Within r2SCAN, trigonal CdZn4S5 (cadmium zinc sulfide) (P3m1) is found to have an electronic permittivity of 5.43, an ionic permittivity of 3.21, a refractive index of 2.33, a birefringence of 0.044, a reflectance below the gap of 0.159 and an electronic polarisability of 29.4 Å³ per formula unit. Measurements on Cd0.2Zn0.8S (alloy) find an electronic permittivity of 5.1 (infrared reflection). Within r2SCAN, trigonal K2Al2Sb2O7 (P-3m1) is found to have an electronic permittivity of 3.01, an ionic permittivity of 4.09, a refractive index of 1.73, a birefringence of 0.106, a reflectance below the gap of 0.072 and an electronic polarisability of 21.3 Å³ per formula unit. Within r2SCAN+U and HSE06, rhombohedral MnZr(BO3)2 (R-3) is found to have an electronic permittivity of 3.48, an ionic permittivity of 9.69, a refractive index of 1.87, a birefringence of 0.103, a reflectance below the gap of 0.091 and an electronic polarisability of 11.3 Å³ per formula unit. Al4VO7 (Cmcm) was studied in r2SCAN+U and HSE06, where its electronic permittivity equals 2.89, its ionic permittivity equals 3.52, its refractive index equals 1.70, its birefringence equals 0.035, its reflectance below the gap equals 0.067 and its electronic polarisability equals 12.7 Å³ per formula unit. tetragonal Ti2Ni2GaSb (titanium nickel gallium antimonide) (I-42d) was studied in HSE06, where its electronic permittivity equals 20.6, its refractive index equals 4.54, its birefringence equals 0.008, its reflectance below the gap equals 0.408 and its electronic polarisability equals 20.0 Å³ per formula unit. trigonal InAlF6 (indium aluminum fluoride) (P-31c) was studied in HSE06, where its electronic permittivity equals 2.10, its refractive index equals 1.45, its birefringence equals 0.013, its reflectance below the gap equals 0.033 and its electronic polarisability equals 6.13 Å³ per formula unit. Within r2SCAN, wurtz-kesterite Ag2ZnSiS4 is found to have an electronic permittivity of 5.82, an ionic permittivity of 2.73, a refractive index of 2.41, a birefringence of 0.066, a reflectance below the gap of 0.171 and an electronic polarisability of 24.5 Å³ per formula unit. Sr3CaSe4 (P4/mmm) was studied in HSE06, where its electronic permittivity equals 4.72, its refractive index equals 2.17, its birefringence equals 0.001, its reflectance below the gap equals 0.137 and its electronic polarisability equals 31.0 Å³ per formula unit. monoclinic hafnium disulphide (HfS2) (P2_1/m) was studied in HSE06, where its electronic permittivity equals 8.00, its refractive index equals 2.83, its birefringence equals 0.239, its reflectance below the gap equals 0.228 and its electronic polarisability equals 10.1 Å³ per formula unit. Measurements on HfS2 (P-3m1) find an electronic permittivity of 6.2 (in the basal plane, infrared reflectivity) and a refractive index of 2.49. MgHg3Te4 (P-43m) was studied in r2SCAN and r2SCAN+rVV10, where its electronic permittivity equals 10.7, its ionic permittivity equals 7.28, its refractive index equals 3.27, its birefringence equals 0.000, its reflectance below the gap equals 0.283 and its electronic polarisability equals 50.2 Å³ per formula unit. Sr5V3O12F (P63/m) was studied in HSE06, where its electronic permittivity equals 3.10, its refractive index equals 1.76, its birefringence equals 0.012, its reflectance below the gap equals 0.076 and its electronic polarisability equals 31.7 Å³ per formula unit. Experiment gives it a refractive index of 1.8416 (at 589 nm, least principal value). Sr7W4O19 (C2/m) was studied in r2SCAN (remark: has imaginary modes), where its electronic permittivity equals 4.24, its refractive index equals 2.06, its birefringence equals 0.082, its reflectance below the gap equals 0.120, its electronic polarisability equals 49.3 Å³ per formula unit and its highest polar longitudinal frequency equals 888 cm-1. Pb2ZnF6 (P42/ncm) was studied in HSE06, where its electronic permittivity equals 3.04, its refractive index equals 1.74, its birefringence equals 0.040, its reflectance below the gap equals 0.073 and its electronic polarisability equals 12.3 Å³ per formula unit. MnCN2 (R-3m) was studied in HSE06, where its electronic permittivity equals 4.39, its refractive index equals 2.10, its birefringence equals 0.740, its reflectance below the gap equals 0.125 and its electronic polarisability equals 5.77 Å³ per formula unit. MnFeTi2O6 (P1) was studied in HSE06, where its electronic permittivity equals 5.14, its refractive index equals 2.27, its birefringence equals 0.177, its reflectance below the gap equals 0.150 and its electronic polarisability equals 14.9 Å³ per formula unit. Within r2SCAN and r2SCAN+rVV10, tetragonal HgBeTe2 (mercury beryllium telluride) (P-4m2) is found to have an electronic permittivity of 9.57, an ionic permittivity of 5.61, a refractive index of 3.09, a birefringence of 0.061, a reflectance below the gap of 0.262 and an electronic polarisability of 19.8 Å³ per formula unit.